Calculated properties

MACE-MPA-0 (machine-learned potential) gives the (0001) surface of Fe3Sn (P63/mmc) (6.4 Å film) a γ$_{surf}$ of 1.4 J/m².
optB88-vdW gives the (100) facet of O'3-NaNiO$_2$ (C2/m) (10.1 Å thick film) (remark: doubtful: it includes the strain energy of another functional's geometry) a γ$_{surf}$ of 1.3 J/m².
LDA predicts that the (001) facet of cubic Mn1 S2 (Pa-3) (5.5 Å thick film) (remark: doubtful: it includes the strain energy of another functional's geometry) has a γ$_{surf}$ of 1.0 J/m².
PBEsol predicts that the (001) surface of rock-salt RbCl (Fm-3m) (16.4 Å film) has a γ$_{surf}$ of 0.1 J/m².
PET-MAD-S 1.6 (machine-learned potential) predicts that the (110) facet of zincblende GaAs (F-43m) (8.1 Å thick film) has a γ$_{surf}$ of 0.7 J/m². In the lab, the (110) surface of GaAs (F-43m) shows a surface energy of 0.86 J/m² (zinc-blende, (110) face).
PBE predicts that the (11-20) surface of TiWCP (R3m) (4.7 Å film) (remark: doubtful: it includes the strain energy of another functional's geometry) has a γ$_{surf}$ of 2.0 J/m².
r2SCAN gives the (100) facet of orthorhombic Mo1 Si2 Ti1 (Pmn2$_1$) (7.9 Å thick film) a γ$_{surf}$ of 2.0 J/m².
LDA gives the (110) facet of gamma-TiAl (P4/mmm) (6.0 Å thick film) (remark: doubtful: it includes the strain energy of another functional's geometry) a γ$_{surf}$ of 2.0 J/m².
PBEsol predicts that the (110) facet of tetragonal Co2 Fe1 Mn1 (P4mm) (3.4 Å thick film) has a γ$_{surf}$ of 3.0 J/m².
PBE predicts that the (110) facet of half-Heusler ZrPtSn (13.6 Å thick film) has a γ$_{surf}$ of 1.7 J/m².
PET-OMAD-S (machine-learned potential) predicts that the (110) facet of cubic Au1 Cu1 In1 Li1 (F-43m) (4.4 Å thick film) has a γ$_{surf}$ of 0.8 J/m².
PBE predicts that the (100) surface of KZn2Ga2 (P4/nmm) (8.9 Å film) has a γ$_{surf}$ of 0.5 J/m².
r2SCAN predicts that the (11-20) facet of rhombohedral Hg1 Mg1 Te2 (R3m) (9.2 Å thick film) has a γ$_{surf}$ of 0.3 J/m².
optB88-vdW gives the (100) facet of monoclinic Mo1 Si4 W1 (C2/m) (7.9 Å thick film) (remark: doubtful: it includes the strain energy of another functional's geometry) a γ$_{surf}$ of 2.3 J/m².
PET-OMAD-S (machine-learned potential) predicts that the (11-20) facet of trigonal Ga1 In1 P1 Sb1 (P3m1) (8.4 Å thick film) has a γ$_{surf}$ of 0.3 J/m².
r2SCAN gives the (001) facet of C49 ZrSi$_2$ (5.5 Å thick film) (remark: doubtful: it includes the strain energy of another functional's geometry) a γ$_{surf}$ of 1.7 J/m².
PET-MAD-S 1.6 (machine-learned potential) gives the (100) surface of Hf4TiC5 (C2/m) (18.6 Å film) a γ$_{surf}$ of 4.2 J/m².
PBEsol gives the (11-20) facet of rhombohedral Pb2 S1 Se1 (R-3m) (6.4 Å thick film) a γ$_{surf}$ of 0.6 J/m².
SevenNet-l3i5+D3(BJ) (machine-learned potential) predicts that the (001) facet of monoclinic Al1 O3 Sc1 (C2/m) (17.3 Å thick film) has a γ$_{surf}$ of 1.9 J/m².
SCAN gives the (11-20) facet of wurtzite CdTe (9.2 Å thick film) (remark: doubtful: it includes the strain energy of another functional's geometry) a γ$_{surf}$ of 0.2 J/m².
SevenNet-l3i5 (machine-learned potential) gives the (11-20) facet of rhombohedral Ga2 N1 P1 (R3m) (7.0 Å thick film) a γ$_{surf}$ of 0.4 J/m².
PBE gives the (100) facet of orthorhombic Ni1 Pt1 Si2 (Pmn2$_1$) (3.5 Å thick film) a γ$_{surf}$ of 1.5 J/m².
PBEsol gives the (11-20) surface of CdSiNSb (P3m1) (9.8 Å film) (remark: doubtful: it includes the strain energy of another functional's geometry) a γ$_{surf}$ of 0.4 J/m².
PBEsol gives the (10-10) surface of delta-AuSn (P63/mmc) (7.5 Å film) a γ$_{surf}$ of 0.7 J/m².
SevenNet-l3i5 (machine-learned potential) predicts that the (11-20) facet of rhombohedral Na1 S2 Yb1 (R-3m) (3.9 Å thick film) has a γ$_{surf}$ of 0.5 J/m².
revPBE+D3(BJ) predicts that the (010) surface of LiSbSe2 (P21/m) (8.6 Å film) (remark: doubtful: it includes the strain energy of another functional's geometry) has a γ$_{surf}$ of 0.4 J/m².
LDA predicts that the (101) facet of tetragonal Au1 Na2 (I4/mcm) (4.3 Å thick film) has a γ$_{surf}$ of 0.5 J/m².
revPBE predicts that the (110) surface of Mg2PdZn (P4/mmm) (9.1 Å film) (remark: doubtful: it includes the strain energy of another functional's geometry) has a γ$_{surf}$ of 0.9 J/m².
PBEsol gives the (010) surface of GaAl2P2As (Imm2) (17.8 Å film) (remark: doubtful: it includes the strain energy of another functional's geometry) a γ$_{surf}$ of 1.0 J/m².
r2SCAN gives the (100) facet of orthorhombic Hf1 N1 Zr1 (Pmn2$_1$) (8.1 Å thick film) (remark: doubtful: it includes the strain energy of another functional's geometry) a γ$_{surf}$ of 2.5 J/m².
LDA predicts that the (100) facet of orthorhombic Ga2 La1 Ni1 (Cmmm) (10.7 Å thick film) (remark: doubtful: it includes the strain energy of another functional's geometry) has a γ$_{surf}$ of 1.5 J/m².
PET-MAD-S 1.6 (machine-learned potential) predicts that the (11-20) surface of Zn5S3Se2 (R3m) (5.8 Å film) has a γ$_{surf}$ of 0.5 J/m².